Computed values

O$_{12}$Pd$_{3}$Ta$_{2}$Ti$_{2}$ (C2/m, no. 12); r2SCAN+U; formation energy from the elements: -2.3 eV atom⁻¹
GaS (P42/m); r2SCAN+rVV10; formation energy from the elements: -0.7 eV atom⁻¹ [expt.: GaS (P63/mmc): formation enthalpy = -196 kJ/mol]
Ag$_{5}$B$_{10}$CuO$_{18}$ (P2$_{1}$, no. 4); r2SCAN; magnetic moment: 0.0 μB per atom
F$_{42}$PbPd$_{7}$Zn$_{6}$ (R$\bar{3}$, no. 148); r2SCAN0; mass density: 5.16 g/cc; energy relative to competing phases: 0 meV/atom
lutetium scandium oxide (Pnma, no. 62); r2SCAN; formation energy from the elements: -3.8 eV atom⁻¹
AlBiIrNaRu$_{2}$Ti$_{3}$ (I$\bar{4}$m2, no. 119); PBEsol; formation energy from the elements: -0.6 eV atom⁻¹
SeTe$_{4}$Zn$_{5}$ (C2, no. 5); r2SCAN; shear modulus: 26 GPa; modulus of elasticity: 67 GPa
(0001)-oriented AcB$_{4}$C$_{2}$La surface (R$\bar{3}$m, no. 166); r2SCAN; surface energy σ: 1.4 J m⁻²
O$_{30}$PdZn$_{29}$ (Cm, no. 8); r2SCAN; volume per atom: 12 Å^3/atom
Mn4VN5 (I4/mmm); HSE06; calculated electronic band gap: 0.0 eV
Pb3CuRu4O14 (R-3m); r2SCAN; B$_{0}$: 154 GPa
lithium iron dioxide (Pnma, no. 62); r2SCAN+U; volume per atom: 9 Å^3/atom
(101)-oriented LaScSe$_{3}$ surface (Pnma, no. 62); r2SCAN+rVV10; surface energy σ: 0.8 J m⁻²
Cl$_{6}$K$_{2}$PbSn (P2$_{1}$/c, no. 14); r2SCAN+rVV10; volume per atom: 30 Å^3/atom
(114)-oriented FeO$_{6}$Sr$_{2}$Ti surface (I4/m, no. 87); r2SCAN; surface energy σ: 1.1 J m⁻²
AlO$_{6}$Sc$_{3}$ (R$\bar{3}$, no. 148); HSE06; magnetic moment: 0.0 μB per atom
Ca$_{11}$Mg$_{21}$Na$_{2}$O$_{36}$Pt$_{2}$ (Cm, no. 8); PBE0; mass density: 4.16 g/cc; energy relative to competing phases: 109 meV/atom
BaPaTaO6 (Pna21); r2SCAN; formation energy from the elements: -3.5 eV atom⁻¹
AsCaGe$_{16}$Mg$_{15}$N$_{31}$ (P1, no. 1), neutral missing Ge atom; r2SCANh; vacancy-induced change in total magnetic moment: 0.00 Bohr magnetons
arsenic sesquisulfide (Fd$\bar{3}$m, no. 227); r2SCAN+rVV10, without spin-orbit coupling, over all directions; average electron effective mass: 1.01 m0
BiLa$_{2}$Sb (P4/mmm, no. 123); r2SCAN; B$_{0}$: 53 GPa
BiLi$_{3}$Sr$_{2}$ (R$\bar{3}$m, no. 166); r2SCAN+rVV10; formation energy from the elements: -0.4 eV atom⁻¹
As$_{32}$Cd$_{16}$Ge$_{15}$Te (P$\bar{4}$, no. 81); HSEsol; magnetic moment: 0.0 μB per atom
SiO2 (Pm-3m); r2SCAN; self-trapped hole (STH) binding energy: 0.70 eV; energy of the self-trapped hole level above the valence band maximum: 2.00 eV